First-principles data

Q: What does HSE06 give for missing O atom with 2 H atoms added, near the boundary of amorphous HfO₂ on amorphous InGaZnO₄ (distance from interface 1 into the amorphous InGaZnO₄: 2.4 Å) (remark: one site in one model; includes a wider rearrangement of the stack; a lower structure may be missing; the passivant doesn't stay bonded at the defect; not checked against measurements)?
A: The dissociation energy into 2 separate interstitial H atoms 5.8 Å into amorphous InGaZnO₄ (positive if bound), Fermi level at the valence band maximum of amorphous InGaZnO₄ is -0.39 eV, the binding energy of 2 H atoms relative to separate interstitials 5.8 Å into amorphous InGaZnO₄ (positive if bound), Fermi level in the middle of the amorphous InGaZnO₄ band gap is -0.39 eV and the binding energy (positive if bound) relative to 2 separate atoms of interstitial H 5.8 Å into the amorphous InGaZnO₄, Fermi level at the CBM of amorphous InGaZnO₄ is -0.39 eV.